Computed values

[WO2(HPO4)(H2PO4)(OH)(H2O)]²⁻(aq), distorted octahedral, singlet, ligand bound by 2 phosphoryl O, protonated at phosphoryl O ×3; ligand, in any protonation state: phosphate | B3LYP-D4/C-PCM with no outer waters | maximum harmonic vibrational wavenumber: 3795 cm^-1
aqueous species Fe(C2H3O2)(OH)(H2O)4⁺, octahedral, sextet, ligand bound by 1 carboxyl O; ligand, in any protonation state: acetate | B3LYP-D4/C-PCM with no outer waters | maximum harmonic vibrational wavenumber: 3814 cm^-1
aqueous [Zn(C5H7O2)(OH)(H2O)3], octahedral, singlet, ligand bound by 2 carbonyl O; ligand, in any protonation state: acetylacetonate | B3LYP-D4/C-PCM with no outer waters | maximum harmonic vibrational wavenumber: 3840 cm^-1
aqueous species Mo(OH)2(H2O)4⁺, octahedrally coordinated, quartet spin state | B3LYP-D4/C-PCM with no outer waters | maximum harmonic vibrational wavenumber: 3809 cm^-1